NpZrN₂ (R3̄m, No. 166) by r2SCAN → E_f -1.80 eV/atom
InNbF8 (P1) by r2SCAN+rVV10 → E_f -3.13 eV/atom
La₄AlN₃ (I4mm, No. 107) by r2SCAN → E_f -1.24 eV/atom
La3Cu3Bi4 (I-43d) by r2SCAN → E_f -0.77 eV/atom
N₃S₄O₂F (P2₁/c, No. 14) by r2SCAN+rVV10 → E_f -0.28 eV/atom
Ge2P2Se6 (P21/c) by HSE06+D3 → E_f -0.16 eV/atom
CsDyS₂ (P6₃/mmc, No. 194) by r2SCAN+rVV10 → E_f -2.18 eV/atom
KNa₂Ba₄AgTe₄F₄ (P4̄2m, No. 111) by r2SCAN+rVV10 → E_f -2.42 eV/atom
Sr4SnN4 (P-1) by r2SCAN → E_f -0.69 eV/atom
BaTaF₆ (R3̄, No. 148) by r2SCAN → E_f -3.66 eV/atom
ZnGa₂SiAs₄ (I4̄2m, No. 121) by r2SCAN → E_f -0.37 eV/atom
delafossite LaCuO₂ by HSE06 → E_f -2.43 eV/atom